We ran LAK ΔSCF on r2SCAN geometries on an In atom (with a share of the trapped electrons; neighbours O at 2.07, 2.10, 2.26 and 2.29 Å; nearest metal In at 2.83 Å; 1.98 Å from the defect) at an O vacancy holding one H (charge -1; as H on metal; the missing O was bonded to 2 In and 2 Zn; nearest metals In at 1.7 Å, In at 2.0 Å, Zn at 2.3 Å, Zn at 2.9 Å and Ga at 3.6 Å) in a-In–Ga–Zn–O with cation ratio In:Ga:Zn = 5:1:3 (remark: not checked against measurements; a learned potential made the glass; it may ionize in a larger cell; metals trap two of the electrons, and in HSE06 such forms are almost never as stable as charge +1; without the cell's charged background, about 0.2 eV higher per unit of positive charge) and found that its In 3d core-level binding energy shift relative to the In average in the defect-free film is -0.56 eV.
When the etch step (*O)SiF3 + HF(g) + H2O(g) → *OH + H2O(g) + SiF4(g) (HF breaking the last Si-O back bond, with H2O as the proton's relay; once the site has reacted with 1 HF) on α-quartz SiO2(0001) with 9.7 geminal silanols per nm² (1.44 nm² cell) is calculated with ωB97M-V//r2SCAN+rVV10 (remark: r2SCAN+rVV10 missed its lab check on barriers; a higher saddle may lie on the way), the TS energy relative to separated reactants is -0.02 eV.
When scandium at the indium position in c-In2O3 (1 × 10²⁰ cm⁻³ defects in the +2 charge state on C2 indium sites, relaxation time approximation at 300 K, excluding phonon scattering by free carriers) is calculated with PBEsol (partly with r2SCAN force constants) + T-matrix and Boltzmann transport (remark: the same calculation in r2SCAN missed its lab check on dopants that give free carriers; the defect's scattering is probably a little low), the phonon frequency at 50% cumulative lattice thermal conductivity is 1.3 THz and the mean free path below which phonons carry 50% of the heat is 130 nm.
When Cu(Me-amd) adsorbed on Al/Cu-terminated η2-CuAl(001) (axes b < c < a) (Me-amd: N,N'-dimethylacetamidinate) is calculated with detailed balance with unit sticking on optB88-vdW//rev-vdW-DF2 (remark: the same calculation in rev-vdW-DF2 missed its lab check on binding energies), the log10 k_des(200 °C) in s⁻¹ is -27.9, the log10 k_des(300 °C) in s⁻¹ is -19.6 and the log10 k_des(400 °C) in s⁻¹ is -13.8.
We ran r2SCAN+rVV10//rev-vdW-DF2 on the reaction CHCHC* → CHC* + CH* on Ni-terminated δ-Ni2Si(100) (axes b < a < c) precovered with 15.3 Si per nm² (periodic surface cell of 1.05 square nanometres) (remark: not checked against measurements) and found that its reaction energy with each species adsorbed separately is -0.12 eV.
When interstitial oxygen adjacent to interstitial oxygen in o-HfO2 (space group Pca21) (charge +2, at a 3-fold site of O, C1 symmetry, local vibrational mode: the highest of 3, mainly a stretch of O-O) is calculated with RPBE at r2SCAN's lattice (remark: its lab check passed, but had no case like this), the mode frequency (harmonic) is 923 cm-1.
We ran LAK on r2SCAN geometries on an O atom (bonded to 1 Ga and 2 Zn; 2.91 Å from the defect) at an O vacancy holding two H (charge 0; as two H on metals; the missing O was bonded to 1 Ga and 3 Zn; nearest metals Ga at 1.6 Å, Zn at 2.1 Å, Zn at 2.2 Å, Zn at 3.0 Å and Zn at 3.5 Å) in a-GaZnO (Ga:Zn = 1:5) (remark: such values missed their lab check; a learned potential made the glass; includes a lasting rearrangement of the glass) and found that its electric quadrupole coupling constant C_Q of the O-17 nucleus is 4.87 MHz.
We ran ωB97M-V//r2SCAN+rVV10 on the etch step (*N)2(*NH)SiF + HF(g) + NH3(g) → (*N)(*NH)SiF2 + *NH + NH3(g) (HF breaking the Si-N back bond (to *N), with NH3 as the proton's relay) on β-Si3N4(0001) with 6.0 NH2 and 6.0 NH per nm² (1.50 nm² cell) (remark: not checked against measurements; a proton is already shared or passed in the adsorbed state) and found that its joint adsorption energy of both molecules prior to reaction, with negative values for bound states is -1.06 eV.
When an O atom (bonded to 2 In and 1 Zn at 1.86 to 2.09 Å) in a-InZnO (In:Zn = 2:1) (defect-free, melt-quenched sample 6) is calculated with r2SCAN meta-GGA (remark: such values missed their lab check; a learned potential made the glass), the electric quadrupole coupling constant C_Q of the O-17 nucleus is 3.91 MHz and the electric-field-gradient (EFG) asymmetry η is 0.61.
We ran HSE06 (partly with r2SCAN force constants) + T-matrix and Boltzmann transport on Cr on Ga's site in β-Ga2O3 (space group C2/m) (octahedral Ga site, charge +1, 2 unpaired electrons, no free-carrier scattering, 1e20 defects/cm³, averaged over directions) (remark: the same calculation in r2SCAN missed its lab check on dopants that give free carriers; the defect's scattering is probably a little low; leaves out scattering by the defect's spin or reorientation; the change in the bonds probably reaches beyond the atoms calculated) and found that its lattice thermal conductivity at 300 K with defect scattering from force-constant changes only is 14.1 W/(m K).
We ran r2SCAN+rVV10 on a gain peak (mostly the umbrella of CH3 bonded to Al) in the infrared difference spectrum (after less before, reacting groups only, field normal to the surface, 20 cm-1 line width) of the step O-SiMe3* + AlMe3 → O-AlMe2* + SiMe4 (earlier: SiMe3(NMe2) binds at O-H and loses NMe2 as HNMe2) on hydroxylated α-Al2O3(0001), with 15.3 bridging OH per nm² (1.4 nm² cell) (remark: such values missed their lab check in r2SCAN+rVV10; the product may have lower forms) and found that its harmonic normal-mode frequency is 1221 cm-1.
When a Cl atom (bonded to Si, and to Ta of the surface; Cl-Si 2.28 Å, Cl-surface Ta 2.62 Å; one of 2 alike) of intact adsorbed Si2Cl6 on structurally distorted (100)-oriented cubic TaN with a bare surface (surface coverage 0.65 nm⁻²) is calculated with RPBE ΔSCF on r2SCAN+rVV10 geometries (remark: not checked against measurements; the thin slab distorts; the surface is metastable, as it has a lower form; partly dissociated, with a bond stretched by over 18%; the slab is probably too thin, so it may be 0.4 eV off), the ΔBE(Cl 2p3/2) vs. Cl bonded to Si in Si2Cl6(g) (adsorbate-free surface work function Φ added) is -3.27 eV.
When NiCl_ads → Ni_ads + Cl_ads on NiAl(100), Al-terminated is calculated with rev-vdW-DF2 (remark: this method missed its lab check), the forward activation barrier from the adsorbed reactant is 0.32 eV.
When cobalt at the titanium position in anatase TiO2 (space group I41/amd) (charge +2, spin 3/2, about C1 symmetry, nucleus: O with 1 Co at 1.76 Å and 2 Ti at 2.02 to 2.08 Å, 1.76 Å from the atom with the most spin) is calculated with r2SCAN on HSE06 geometries (remark: a lower, rearranged state exists), the ¹⁷O quadrupole coupling constant is -3.94 MHz and the net unpaired spin inside the atomic Voronoi polyhedron is 0.228 electrons.
When Li on Te's site in α-TeO2 (space group P41212) is calculated with G₀W₀@r2SCAN + r2SCAN relaxation energies (remark: the host's gap may be too narrow; the carriers probably lie mostly on the host's atoms; not converged with the cell's size; not checked against measurements), the ε(-3/-1) − Ev is 1.65 eV.
We ran RPBE ΔSCF on r2SCAN+rVV10 geometries on a Ru atom (bonded to 6 C, and to 2 Ru and 2 Al of the surface) of intact adsorbed RuCp2 on bare RuAl(110) (coverage 1.00 per nm²) (remark: its lab check passed, but had no case like this; partly dissociated, with a bond stretched by over 18%; its calibration, in a metal, may not carry over; at best metastable, as a reacted form is lower; less sure for a transition metal in a compound) and found that its EB(Ru 3d5/2) (EF = 0, calibrated to one experimental line) is 279.66 eV.
When bond cleavage in SiF4* forming SiF3* + F* on Si-terminated tetragonal WSi2(112) after preadsorption of 9.6 F atoms nm⁻² (periodic surface cell of 1.24 square nanometres) is calculated with harmonic transition-state theory on rev-vdW-DF2 (remark: this method missed its lab check on clean surfaces' barriers; the surface itself rearranges; may include a further rebuilding of the surface), the log10(kf/s⁻¹) at 200 °C is -12.8, the log10(kf/s⁻¹) at 300 °C is -8.6, the log10(kf/s⁻¹) at 400 °C is -5.7 and the base-10 logarithm of the reaction probability per incident gas molecule at 300 °C, if not blocked by the layer is -21.1.
When cyclo[CH2CH2CHCHCH2CHCHCH](ads) + O(ads) → cyclo[CCH2CH2CHCHCHCH2CH](ads) + OH(ads) on Ir(100) is calculated with RPBE//rev-vdW-DF2, the activation barrier from reactants adsorbed at infinite separation is 0.76 eV.
We ran ωB97X-D3(BJ) on gaseous TaCl4(NiPr2)⁻ (doublet, anion of: tetrachloro(diisopropylamido)tantalum) and found that its shortest center-to-ligand Ta-Cl distance is 2.356 Å, its longest center-to-ligand Ta–Cl distance is 2.445 Å, its distance between Ta and N is 1.934 Å, its smallest Cl–Ta–Cl bond angle is 87 °, its largest ∠Cl–Ta–Cl is 172 ° and its minimum bond angle θ(Cl–Ta–N) is 94 °.
We ran r2SCAN-D4/SMD//B3LYP-D4 on HF-induced B–O bond rupture in aqueous solution for the borosilicate glass model B(OH)2-OSi(OH)3 (6 additional explicit water molecules, 1 M etchant, associative mechanism) (remark: this method missed its lab check) and found that its Gibbs free energy barrier at 25 °C (largest rise from the reactants or any preceding minimum) is 32.3 kJ mol⁻¹ and its log10 of the per-bond transition state theory rate in s⁻¹ at 25 °C in 1 M etchant is 7.1.
When InAlP2 in the P-4m2 structure with 6.25% substitution of In by Si (6.8×10²⁰ cm⁻³) (ordered alloy, neutral dopants in a periodic supercell, undoped r2SCAN lattice parameters, without SOC) is calculated with HSE06 on r2SCAN geometries (remark: not checked against measurements), the v_doped/v_undoped (band velocity at the Fermi surface, supercell folding corrected) is 0.98, the fraction of spectral weight remaining in the unfolded band at the Fermi surface (FS) is 83 %, the Si character of the band at the Fermi surface is 7.2 % and the band weight on replaced host atom (undoped, at FS) is 2.6 %.
When an extra Ag atom in organosilicate glass (SiCOH) with CH2 as a quarter of its bridges (0 charge state, average over supercells) is calculated with HSE06 on r2SCAN geometries (remark: not checked against measurements; the glass is a bond-switching model), the Em (10 Å, from lowest-energy site) is 0.43 eV.
We ran r2SCAN-D4/SMD//B3LYP-D4 on the aqueous-phase Si–N bond cleavage of Si(OSiH3)2(NH2)–NHSiH3 (silicon oxynitride cluster) by F⁻ in the presence of NH4⁺ (microsolvated by 3 additional H2O, c(preassociated etchant) = 1 mol/L, associative path) (remark: this method missed its lab check) and found that its ΔG(INT3, adduct) vs. separated reactants at 25 °C is 21.3 kJ mol⁻¹, its ΔG_TS4 relative to the sum of the isolated reactants (H transfer, T = 25 °C) is 20.8 kJ mol⁻¹, its G(INT4, adduct) − G(separated reactants) at 25 °C is 16.4 kJ mol⁻¹, its ΔG‡ of TS5 measured from the separated reactants (H-transfer step, 25 °C) is 11.4 kJ mol⁻¹, its ΔG(INT5, adduct) at 25 °C relative to separated reactants is -11.3 kJ mol⁻¹ and its free-energy change at 25 °C on going from the separated reactants to the sixth transition state (cleavage of the Si-N bond) is 1.0 kJ mol⁻¹.
We ran r2SCAN ΔSCF on r2SCAN+rVV10 geometries on a surface F atom (bonded to Al, and to Al of the adsorbate; 0.1 Å below the adsorbate-free surface's top heavy atom; one of 2 alike) beside intact adsorbed AlCl3 on AlN(0001) with 3/4 ML of F (1 ML = one per top-layer Al atom) (surface coverage 1.00 nm⁻²) (remark: its lab check passed, but had no case like this; the slab has an unscreened polarization field; partly dissociated, with a bond stretched by over 18%; the slab's own field lowers the top's lines by roughly 0.55 eV against the substrate's; at best metastable, as a reacted form is lower; a bond of the surface opens) and found that its BE(F 1s) relative to E_vac of the surface prior to adsorption (single-line experimental calibration) is 693.55 eV.
We ran rev-vdW-DF2 on CH3Cl on Al-terminated Ni2Al3(10-11) (remark: this method missed its lab check) and found that its chemisorption or physisorption energy (negative if bound) is -0.45 eV and its reaction energy to form it from the gases CH4, HCl and H2 is 0.39 eV.
When gaseous SiF2BrI (name: bromodifluoroiodosilane) is calculated with G0W0@ωB97X-D3(BJ)//ωB97X-D3(BJ) (remark: not checked against measurements), the EB of occupied level 11 (numbered from the HOMO, degenerate levels grouped) is 22.2 eV, the EB of occupied level 12 (numbered from the HOMO, degenerate levels grouped) is 25.2 eV and the EB of occupied level 13 (numbered from the HOMO, degenerate levels grouped) is 38.1 eV.
We ran RPBE//rev-vdW-DF2 on the reaction Ru(EtCp)(dmpd)* → Ru(CH3C(CH)CHC(CH2)CH3)(EtCp)* + H* on Ru(0001) precovered with 7.5 CO per nm² (1.59 nm² cell, dmpd: 2,4-dimethylpentadienyl) and found that its ΔΔE_TS (covered − clean, each vs. gas phase) is 1.07 eV.
We ran rev-vdW-DF2 on an ordered monolayer of the phosphonic acid C6H7O3P (R-PO(OH)2 → RPO3H* + ½ H2, R = phenyl) on bare Pd(111) (5.09 molecules per nm², 2 per cell) (remark: this kind of calculation missed its lab check; r2SCAN+rVV10's magnetism here may be an artefact; such tilts were far too large; without spin, though the layer may be magnetic) and found that its mean polar angle of the tail axes w.r.t. the surface normal is 8 °.
When zirconium at the silicon position in 4H-SiC (4H structure, k site of the Si sublattice, charge-neutral defect) is calculated with r2SCAN + T-matrix (remark: not checked against measurements), the f_res,min from the phonon scattering phase shifts, sharp or broad resonance is 4.2 THz.
When the gas-phase dissociative electron attachment e⁻ + MoCl5(OSiMe3) → MoCl5 + OSiMe3⁻ is calculated with r2SCAN-D4//ωB97X-D3(BJ) (remark: not checked against measurements), the thermodynamic threshold (T = 0 K) is -0.01 eV.
We ran harmonic transition-state theory on rev-vdW-DF2 on the reaction MoCp2Cl2* + B* → MoCp2Cl* + BCl* on Mo(110) (remark: this method missed its lab check on barriers; the barrier may be far too high, as the path may not begin at the reactant's lowest pose) and found that its log10 of the forward reaction rate per site in s⁻¹ at unit coverages and 200 °C is -3.2, its log10 of the forward reaction rate per site in s⁻¹ at unit coverages and 300 °C is -0.3 and its log10 of the forward reaction rate per site in s⁻¹ at unit coverages and 400 °C is 1.7.
We ran PBEsol ΔSCF on r2SCAN+rVV10 geometries on a Mo atom (bonded to 2 O and 2 Cl, and to O of the surface) of intact adsorbed MoO2Cl2 on hydroxylated MgO(111), with 13.1 bridging OH per nm² (coverage 1.09 per nm²) (remark: its lab check passed, but had no case like this; its calibration, in a metal, may not carry over; a bond of the surface opens; less sure, as electrons probably drifted into a level that the hole pulls down; functionals disagree widely; less sure for a transition metal in a compound) and found that its BE(Mo 3d5/2) relative to E_vac of the surface prior to adsorption (single-line experimental calibration) is 234.65 eV.